[PBEsol] (110)-oriented N₂ScY surface (space group P4/mmm, #123), 11.7 Å slab: surface energy γ = 1.05 J/m²
[PET-MAD-S 1.6 (machine-learned potential)] Al5GaP2As3Sb (space group Cm): ΔH_f = -0.52 eV per atom
[r2SCAN] S₅Se₃Sn₄ (space group R3m, #160): elastic constant C44 = 23.36 GPa, ν (Hill average) = 0.234, polycrystalline longitudinal elastic wave velocity v_l = 4.031 km/s, polycrystalline transverse sound velocity = 2.375 km/s, Debye temperature (elastic) = 267.9 K
[LDA] CsMn2P2 (space group I4/mmm), (101) surface, 3.7 Å film: highest spin moment of any atom = 3.453 μB
[r2SCAN+rVV10] STeW (space group Cm, #8), freestanding sheet, N = 2 layers (remark: doubtful): ionisation energy = 4.44 eV
[HSE06@PBE] (11-20)-oriented InNaS₂ surface (space group R-3m, #166), 5.7 Å slab: electron affinity = 3.20 eV
[PBEsol] Ti2N2FBr, neutral Ti vacancy (4-fold site) in a sheet, 24-atom cell: separation of the outermost nuclei along the surface normal = 5.257 Å, mean radial displacement of the defect's first coordination shell (positive outward) = 0.090 Å, max. displacement of host atoms = 0.992 Å
[mBJ] AlGaN₂ (space group P3m1, #156), neutral native gallium interstitial, 36-atom host supercell: net spin magnetization integrated over the cell = 0.927 μB, highest spin moment of any atom = 0.173 μB
[PBEsol] (10-10)-oriented SiTi surface (space group P6₃/mmc, #194), 11.8 Å slab: vacuum work function = 4.33 eV
[PBEsol] SnPbSe2 (space group P4/mmm) (remark: doubtful: it includes the strain energy of another functional's geometry): mixing enthalpy with respect to Fm-3m PbSe and Fm-3m SnSe = 7.622 meV per atom
[PET-OMat-S (machine-learned potential)] AlB3N4, sheet: highest Gamma-point phonon wavenumber of the calculated cell = 1262 1/cm
[PBE] N₂OSiTi (space group P2₁, #4): bulk modulus K = 108 GPa
[optB86b-vdW] CsRbK2Nb4O12 (space group I4/mmm) (remark: doubtful: it includes the strain energy of another functional's geometry): mixing enthalpy with respect to P4/mmm RbKNb₂O₆ and P4/mmm CsKNb₂O₆ = 0.723 meV per atom
[PBE] CdP₂Sn (space group R3m, #160), bismuth-on-tin substitution, 1 out of 7 (remark: doubtful): density of states within about 0.4 eV of the Fermi energy = 0.191 states/eV per atom
[PET-OMat-S (machine-learned potential)] (110)-oriented AlSc₂Zn surface (space group Fm-3m, #225), 4.7 Å slab: surface energy γ = 1.26 J/m²
[PET-OMAD-S (machine-learned potential)] Ag₂BiLi₄Pb (space group R3m, #160) (remark: without LO-TO splitting): highest optical phonon frequency at Γ = 310 1/cm
[r2SCAN+D4] B₆NP₅ (space group P31m, #157): orientationally averaged effective hole mass (harmonic average) = 0.366 m0, highest Gamma-point phonon wavenumber of the calculated cell = 877.3 1/cm, mixing enthalpy with respect to P63mc BN and P63mc BP = 187.5 meV per atom
[HSE06@PBE] HfN₈PbSi₄ (space group R3m, #160): calculated VBM–CBM gap = 1.33 eV
[PBE] WMo (space group Cmmm) (remark: doubtful: it includes the strain energy of another functional's geometry): ΔH_f = 0.01 eV per atom
[rev-vdW-DF2] 1T-HfS₂ (space group P-3m1, #164), freestanding sheet, 1-layer: electron affinity = 5.29 eV
[AM05] wurtzite AlN (space group P63mc), (11-20) surface, 7.8 Å film: surface energy γ = 2.52 J/m²
[PBEsol] BiLi₄Nb₂O₁₂Ta (space group R3, #146): elastic constant C44 = 81.65 GPa, ν (Hill average) = 0.230, polycrystalline longitudinal elastic wave velocity v_l = 6.009 km/s, polycrystalline transverse sound velocity = 3.557 km/s, Debye temperature (elastic) = 531.5 K
[LDA] NaAlSSe (space group R3m), (11-20) surface, 16.2 Å film: ionisation energy = 5.08 eV
[PBEsol] CGa₂S (space group R3m, #160): calculated width of the largest electronic gap close to E_F = 0.764 eV, calculated HOMO-LUMO gap = 0.764 eV